Computed values

compound  space group  method  result  measured
BaBr3  No. 11  r2SCAN+rVV10  lightness (L*) 68; CIELAB a* 0.00; color parameter b* 3; CIELAB chroma C* 3  -
Y4AsP2S  No. 10  DFT-r2SCAN  principal EFG component V_zz at the As site 1.14 ×10²¹ V/m²; asymmetry parameter η of the As EFG tensor 0.06; abs(C_Q) for As 8.59 MHz; As NQR frequency ν_NQR (highest line) 4.30 MHz; principal EFG component V_zz at the S site -0.69 ×10²¹ V/m²; asymmetry parameter η of the S EFG tensor 0.81  -
Na2PrErTe4  No. 10  r2SCAN+rVV10  hole effective mass along [100] 0.40 m_e; hole effective mass along b 0.42 m_e; hole effective mass perpendicular to the ab plane 2.1 m_e  -
CsPF6 (cesium hexafluorophosphate)  No. 148  DFT-r2SCAN  m_e* in the ab plane 0.54 m_e; effective electron mass in the c direction 0.59 m_e  -
Rb2SbF5 (rubidium pentafluoroantimonate)  No. 63  DFT-r2SCAN  ⟨V_Bader⟩(Rb) 25.2 Å^3; ⟨V_Bader⟩(Sb) 19.3 Å^3; ⟨V_Bader⟩(F) 15.9 Å^3  -
Sr4IrZn3  Pmm2  DFT-r2SCAN  formation energy per atom -0.25 eV per atom  -
Rb2BaThSe4  P2/m  r2SCAN+rVV10  hole effective mass along b 0.71 m_e; effective mass of holes at 2° to the bc-plane normal 1.0 m_e; valence-band hole effective mass at an angle of 2° to c 2.5 m_e  -
Ba2TaO5  No. 62  DFT-HSE06  computed energy gap 2.25 eV  -
MoO3 (molybdenum trioxide)  No. 191  DFT-r2SCAN  G 112 GPa; E 276 GPa; Poisson's ratio (μ) 0.24; calculated density 4.02 g/cm³; bulk modulus (K) 175 GPa; Ranganathan–Ostoja-Starzewski anisotropy index 1.6  MoO3 (Pnma): density 4.7 g/cm³ (298 K)
C12H10N2  No. 7  r2SCAN+rVV10  formation energy per atom 0.04 eV per atom  -
Rb2PbThSe4  P2/m  DFT-HSE06  computed smallest valence-to-conduction band separation at the same k-point 2.50 eV; bandgap calculated with spin–orbit coupling (SOC) 2.18 eV; computed smallest same-k valence-to-conduction gap with SOC 2.44 eV  -
Na2In2ZrS6  No. 12  DFT-r2SCAN  abs(C_Q) for In 65.8 MHz; In NQR frequency ν_NQR (highest line) 10.9 MHz; principal EFG component V_zz at the Zr site -1.80 ×10²¹ V/m²; asymmetry parameter η of the Zr EFG tensor 0.26; abs(C_Q) for Zr 7.67 MHz; Zr NQR frequency ν_NQR (highest line) 2.27 MHz  -